formula & symmetry & case & functional & result \\
\hline
orthorhombic Pt$_{3}$Pd$_{2}$In & Fddd & (001) biaxial strain, ε = -3% & vdW-DF2 & density of states within about 0.4 eV of the Fermi energy 0.823 states/eV per atom \\
monoclinic Ni$_{3}$Ag$_{6}$InSb & Cm & uniaxial ε_[010] = +1%, ε$_{⊥}$ = 0 & GGA-PBEsol & density of states within about 0.4 eV of the Fermi energy 0.533 states/eV per atom; strain energy 0.748 meV atom⁻¹; uniaxial stress σ (positive in tension) 1.414 GPa \\